Computed values

1. 4H-SiC (space group P63mc), interstitial Fe, in its lowest form at each charge: HSE06 (remark: not checked against measurements) shift of the defect formation energy on -1.5% hydrostatic volume change, q = +2, Fermi level pinned at the valence band maximum 111 meV, shift of the defect formation energy on +1.5% hydrostatic volume change, q = +2, Fermi level pinned at the valence band maximum -105 meV, strain-induced shift in formation energy under -2% in-plane biaxial strain on (001), q = +2, E$_F$ = E$_{VBM}$ 534 meV, strain-induced shift in formation energy under +2% in-plane biaxial strain on (001), q = +2, E$_F$ = E$_{VBM}$ -140 meV, formation energy change ΔE$_{form}$ at the VBM for defect charge +2 (uniaxial stress ∥ [100], -1% strain) 205 meV, formation energy change ΔE$_{form}$ at the VBM for defect charge +2 (uniaxial stress ∥ [100], +1% strain) 5 meV
2. wurtzite AlN (space group P63mc), P on N's site, in its lowest form at each charge: HSE06 (remark: not checked against measurements) shift of the defect formation energy on -1.5% hydrostatic volume change, q = +2, Fermi level pinned at the valence band maximum 274 meV, shift of the defect formation energy on +1.5% hydrostatic volume change, q = +2, Fermi level pinned at the valence band maximum -270 meV, strain-induced shift in formation energy under -2% in-plane biaxial strain on (001), q = +2, E$_F$ = E$_{VBM}$ 399 meV, strain-induced shift in formation energy under +2% in-plane biaxial strain on (001), q = +2, E$_F$ = E$_{VBM}$ -383 meV, change in defect formation energy at -1% strain under uniaxial stress along [100] for charge state +2, most favorable orientation, Fermi level at the VBM 44 meV, change in defect formation energy at +1% strain under uniaxial stress along [100] for charge state +2, most favorable orientation, Fermi level at the VBM -96 meV